DFT results

Crystal; Space group; Functional; Result
Ca₂K₂Si₂O₇(101̄1) surface; P3̄1m; DFT-r2SCAN; surface energy γ 0.96 J m⁻²
Sn₆SiO₈; F4̄3m; r²SCANh; "calculated minimum direct energy gap 2.62 eV; bandgap calculated with spin–orbit coupling (SOC) 2.28 eV; density 5.21 g/cm³; formation energy ΔEcp relative to the most competing phases 73 meV atom⁻¹"